Computed values

| formula | symmetry | case | observed | method | remark | result |
|---|---|---|---|---|---|---|
| AgAlGeS4 | I-4 | - | - | DFT-PBEsol | - | mean electron mass 0.34 m_e |
| CuAg2NTe4 | P-42c | - | - | DFT-HSE06 | - | calculated band gap 0.00 eV |
| sodium pyrosilicate (Na6Si2O7) | P2/c | - | - | DFT-PBEsol | - | mean electron mass 0.46 m_e |
| LuGeNO2 | Imma | - | - | SevenNet-l3i5+D3(BJ) (machine-learned potential) | without LO-TO splitting | top optical phonon 771 cm-1 |
| Ti2VIr2CoAl2 | I222 | - | - | PET-OMat-S (machine-learned potential) | - | shear modulus (Hill average) 95.01 GPa; Young's modulus (Hill average) 242.9 GPa; highest zone-centre vibration of the computed cell 388.5 cm⁻¹; energy relative to the P-4m2 order with 100% unlike pairs 24.52 meV/atom; Poisson's ratio (Hill average) 0.278; longitudinal speed of sound in a polycrystal 5.705 km/s |
| RhNaSe2 | R-3m | - | - | DFT (LDA) | - | calculated band gap 0.48 eV |
| GaInO3 | P61 | under uniaxial strain of -3% in the [0001] direction, other dimensions fixed | unstrained GaInO3 (β-Ga2O3 type, C2/m): band gap = 3.3 eV (approximate) | DFT-r2SCAN | - | calculated smallest direct gap 2.615 eV |
| Al3Cu2Ni2 | I4mm | - | - | DFT-HSE06 | - | density of states within about 0.2 eV of the Fermi level 0.242 states/eV per atom |
| B2 MnNi | - | - | - | v2-sregTM | - | net moment 2.23 μB/atom |
| Ga2In3P2As3 | Cm | - | - | EV93 | - | mean electron mass 0.06 m_e |
| AlSrBa2O | P4/mmm | - | - | DFT-r2SCAN | - | elastic constant C33 64.55 GPa; elastic constant C44 26.03 GPa; Poisson's ratio (Hill average) 0.252; longitudinal speed of sound in a polycrystal 3.890 km/s; transverse speed of sound in a polycrystal 2.239 km/s; elastic Debye temperature 235.5 K |
| BiAgBaS3 | P21/m | - | - | MACE-MPA-0 (machine-learned potential) | - | bulk modulus 43 GPa |
| NaFeSb2O6 | R3 | on the lattice of NaFeBi2O6 | - | DFT-PBEsol | - | net moment 0.50 μB/atom |
| W2Sn2S5Se3 | P3m1 | - | - | rev-vdW-DF2 | - | volume 21.6 Å³/atom |
| Sr2NiTaO6 | Fm-3m | spins ferromagnetic | - | MS-PBEl | - | net moment 0.10 μB/atom |
| Ga6InP7 | R3 | - | - | DFT-PBEsol | - | energy of formation -0.37 eV/atom |